Calculated properties

DFT-r2SCAN run on K₂Pd₃Tl [R3̄m] finished: ε2^inter(0.5 eV) = 10, ε2^inter(0.75 eV) = 10, ε2^inter(1 eV) = 13, ε2^inter(1.25 eV) = 14, ε2^inter(1.5 eV) = 18, ε2^inter(2 eV) = 14
DFT-r2SCAN run on BaAl₂Si₂ [P3̄m1] finished: ε2^inter(3 eV) = 18, ε2^inter(5 eV) = 8.9
DFT-r2SCAN run on Sr₂Pt₂Al [Fdd2] finished: ε2^inter(3 eV) = 6.7, ε2^inter(5 eV) = 4.9
r²SCAN+U run on Sr₄Ti₃TaO₁₂ [Im3̄m] finished: ε2^inter(0.5 eV) = 0.36, ε2^inter(0.75 eV) = 0.09, ε2^inter(1 eV) = 0.06, ε2^inter(1.25 eV) = 0.02, ε2^inter(1.5 eV) = 0.01, ε2^inter(2 eV) = 0.00
DFT-r2SCAN run on Pd₂In₃ [P3̄m1] finished: ε2^inter(3 eV) = 14, ε2^inter(5 eV) = 6.7
DFT-r2SCAN run on Zr7Bi [Fm-3m] finished: ε2^inter(3 eV) = 16, ε2^inter(5 eV) = 8.4
DFT-r2SCAN run on MgRh₄Ir [C2/m] finished: ε2^inter(0.5 eV) = 181, ε2^inter(0.75 eV) = 121, ε2^inter(1 eV) = 87, ε2^inter(1.25 eV) = 65, ε2^inter(1.5 eV) = 45, ε2^inter(2 eV) = 27
DFT-r2SCAN run on Zr₂Rh₂Ga₃ [C2/m] finished: ε2^inter(3 eV) = 14, ε2^inter(5 eV) = 11
DFT-r2SCAN run on Y₂RuSn₂ [C2/m] finished: ε2^inter(3 eV) = 12, ε2^inter(5 eV) = 8.7
DFT-r2SCAN run on NdAu₂In₄ [Pnma] finished: ε2^inter(0.5 eV) = 75, ε2^inter(0.75 eV) = 48, ε2^inter(1 eV) = 38, ε2^inter(1.25 eV) = 39, ε2^inter(1.5 eV) = 35, ε2^inter(2 eV) = 33
DFT-r2SCAN run on Hf₄BSe₅ [C2/m] finished: ε2^inter(3 eV) = 7.0, ε2^inter(5 eV) = 6.7
DFT-r2SCAN run on Ta₃Mo₂Ir [P4/mmm] finished: ε2^inter(0.5 eV) = 63, ε2^inter(0.75 eV) = 61, ε2^inter(1 eV) = 53, ε2^inter(1.25 eV) = 45, ε2^inter(1.5 eV) = 39, ε2^inter(2 eV) = 34